Simulation summary

Within DFT-HSE06, rhombohedral Al1 Fe3 O6 [R3, #146] is found to have a formation energy of -2.08 eV/atom. Within DFT-r2SCAN, Zn3GeO5 [P63/mmc] is found to have a formation energy of -1.51 eV/atom. Within DFT-r2SCAN, cubic B3 Ni1 [Pm-3, #200] is found to have a formation energy of -0.10 eV/atom. Within DFT-r2SCAN, monoclinic Cr2 Cu5 Ga3 [P2<sub>1</sub>/m, #11] is found to have a formation energy of -0.08 eV/atom. Within DFT-r2SCAN, monoclinic Ga2 Sn2 Ti1 [C2/m, #12] is found to have a formation energy of -0.21 eV/atom. Within DFT-r2SCAN, GaRhF6 [P21/c] is found to have a formation energy of -2.35 eV/atom. tetragonal H4 N4 O6 Si5 [I-4, #82] was studied in r2SCAN+rVV10, where its formation energy equals -1.83 eV/atom. Within r2SCAN+rVV10, triclinic Co1 Ge1 S4 [P1, #1] is found to have a formation energy of -0.36 eV/atom. Within DFT-r2SCAN, tetragonal Co1 Li2 Mn2 Rh1 Sb2 [P-4m2, #115] is found to have a formation energy of -0.36 eV/atom. Within DFT-r2SCAN, triclinic Hf1 N5 Ni1 Y3 [P-1, #2] is found to have a formation energy of -1.62 eV/atom. Within DFT-r2SCAN, monoclinic Mo<sub>2</sub>O<sub>5</sub> (molybdenum(V) oxide) [C2/c, #15] is found to have a formation energy of -2.07 eV/atom. Within DFT-r2SCAN, orthorhombic BiVO<sub>4</sub> (BVO) [Cmc2<sub>1</sub>, #36] is found to have a formation energy of -2.01 eV/atom. monoclinic Mn3 Sc1 Si1 [Pm, #6] was studied in DFT-r2SCAN, where its formation energy equals -0.37 eV/atom. Within r2SCAN+rVV10, hexagonal Ge1 Ni2 Te5 [P6<sub>3</sub>/mmc, #194] is found to have a formation energy of -0.11 eV/atom. Ti2CN4 [Pnma] was studied in r2SCAN+rVV10, where its formation energy equals -1.10 eV/atom. Within r2SCAN+U, tetragonal Cu2 Nd2 O5 [P4<sub>2</sub>/m, #84] is found to have a formation energy of -2.41 eV/atom. tetragonal Al1 As4 Mn3 Mo1 [P4/m, #83] was studied in r2SCAN+rVV10, where its formation energy equals -0.30 eV/atom. MgTa2N4 [P212121] was studied in DFT-r2SCAN, where its formation energy equals -1.27 eV/atom. Within r2SCAN+rVV10, trigonal Ga2 Pt2 Te5 [P-3m1, #164] (spin polarisation off) is found to have a formation energy of -0.41 eV/atom. monoclinic CaCO<sub>3</sub> (calcium carbonate) [P2<sub>1</sub>/c, #14] was studied in DFT-PBEsol, where its formation energy equals -2.11 eV/atom. As measured, CaCO3 (marble (calcite), R-3c) has a formation enthalpy of -1207 kJ/mol (298 K). Within DFT-r2SCAN, orthorhombic Ge2 La3 Nb2 [Cmcm, #63] is found to have a formation energy of -0.52 eV/atom. Within DFT-r2SCAN, monoclinic Fe1 Li2 S5 Y2 [P2<sub>1</sub>/m, #11] is found to have a formation energy of -1.76 eV/atom. monoclinic O5 Sc1 Y1 Zr1 [P2<sub>1</sub>/c, #14] was studied in DFT-r2SCAN, where its formation energy equals -3.81 eV/atom. rhombohedral Cs4 Hg1 P2 [R-3m, #166] was studied in r2SCAN+rVV10, where its formation energy equals -0.50 eV/atom.